DFT results

According to r2SCAN, a Bi_Sn center (site 1 of 3) in monoclinic Sn₃Sb₄ (space group #12) (site fraction 1/18) has a substitution energy of 0.2 eV.
At the r2SCAN level, Zr substituting for Ti in TiNbCo6 (space group Fm-3m) (1 in 4) shows a substitution energy of 0.5 eV.
At the vdW-DF2 level, a Cd_Zn center (site 4 of 4) in monoclinic Hg₃Zn₄Te₇ (space group #8) (site fraction 1/12) (remark: doubtful: it includes the strain energy of another functional's geometry) shows a substitution energy of 0.0 eV.
According to PBEsol, a S_O center (site 1 of 3) in rhombohedral LiBa₅Nb₄O₁₅ (space group #166) (site fraction 1/15) has a substitution energy of 3.6 eV.
According to SevenNet-0+D3(BJ) (machine-learned potential), an As_Sb center (3-fold site) in stibnite antimony sulfide (site fraction 1/16) has a substitution energy of 0.5 eV.
At the r2SCAN level, a V_Ni⁰ center (next to 7 Ni, 2 Pd and 3 Pt) in monoclinic PtPdNi₃ (space group #12) (30 atoms per supercell, pure elements as reference) shows a formation energy of 1.4 eV.
At the r2SCAN level, a neutral O vacancy (4-fold site) in Al3PO7 (space group R3m) (33-atom cell, from the pure elements) (remark: doubtful: two programs disagree under PBEsol) shows a formation energy of 5.8 eV.
At the HSE06 level, the tetragonal ScMnGe(100) surface (space group #129) (9.5 Å thick film) shows a density of states within about 0.2 eV of the Fermi level of 0.391 states/eV per atom, a spin polarisation near the Fermi level of -9.49 % and a largest spin moment on one atom of 3.789 μB.
According to PBEsol+SOC, orthorhombic MnIr₅ (space group #65) has a density of states within about 0.2 eV of the Fermi level of 0.852 states/eV per atom, a largest spin moment on one atom of 2.317 μB and a largest orbital moment on one atom, in size of 0.115 μB.
At the r2SCAN level, the orthorhombic ordered CsCuS₀.₅Se₀.₅(010) surface (space group #38) (5.4 Å thick film) shows a calculated smallest direct gap of 1.619 eV.
At the GAM level, a Sb_Zn center (site 2 of 3) in trigonal Hg₃Zn₃S₂Se₄ (space group #156) (site fraction 1/12) shows a calculated gap between filled and empty levels of 0.000 eV.
According to PBEsol, a sheet of MnAs2F12 has an ionization energy of 8.0 eV.
According to PET-MAD-S 1.6 (machine-learned potential), the (100) surface of Lu2TlF7 (space group Cmmm) (10.3 Å film) has a surface energy of 0.5 J/m2.
At the HSE06 level, orthorhombic SrNi₄P₂ (space group #65) (remark: doubtful: it includes the strain energy of another functional's geometry) shows a formation energy of -0.6 eV/atom.
At the rVV10 level, an isolated sheet of rhombohedral CaMgSbI (space group #166) (2L) shows a cleavage energy of 0.2 J/m2.
According to PBEsol, rhombohedral LiAgPbMnCl₆ (space group #146) has a mean electron effective mass of 1.81 m_e.